First-principles data

## RbNdTeSe (R3m)
r2SCAN+rVV10 results
distance between the nearest neodymium and selenium atoms: 3.00 Å
distance between the nearest neodymium and tellurium atoms: 3.17 Å
distance between the nearest rubidium and selenium atoms: 3.47 Å